First-principles data

| crystal | case | theory | remark | result |
|---|---|---|---|---|
| gas-phase dissociative electron attachment e⁻ + SnCl3(NHtBu) → SnCl3 + NHtBu⁻ | - | B2GP-PLYP-D3(BJ)//ωB97X-D3(BJ) | not checked against measurements | thermodynamic energy threshold E_thr at 0 K 2.19 eV |
| HF2⁻ attack on a Si(OH)3-OSi(OH)3 cluster representing SiO2 with Si–O bond rupture in aqueous medium | extra explicit waters: 2, etchant: 1 M, mechanism: associative | r²SCAN-D4/SMD//B3LYP-D4 | this method missed its lab check | Gibbs free energy of association of the separated reactants into the reactant complex at 25 °C -21.0 kJ/mol; Gibbs free energy of the first transition state (Si-F bond formation) relative to the separated reactants at 25 °C 25.9 kJ/mol; G(adduct intermediate) − G(separated reactants) at 25 °C 8.6 kJ/mol; ΔG(separated reactants → TS2) for Si–O bond cleavage with transfer of hydrogen at 25 °C 18.7 kJ/mol; relative Gibbs energy of the post-reaction complex (25 °C, separated reactants as zero) -15.0 kJ/mol |
| dissociative electron attachment to gas-phase AsHF yielding AsF⁻ + H | - | B2GP-PLYP-D3(BJ)//ωB97X-D3(BJ) | not checked against measurements | thermodynamic energy threshold E_thr at 0 K 1.76 eV |
| amorphous SiO2 with 4.1 OH per nm² | reaction O-H* + O-Si(nPr)(OMe)2* → (O)2Si(nPr)(OMe)* + MeOH (later ligand exchange; following O-H* + Si(nPr)(OMe)3 → O-Si(nPr)(OMe)2* + MeOH; the grafted Si is bonded to one O of the surface), 1.45 nm² cell | r²SCAN+rVV10 | one patch of a glass that a learned potential made | interatomic distance of the newly created Si-O bond in the reaction product 1.67 Å; interatomic distance of the newly created H-O bond in the reaction product 0.97 Å |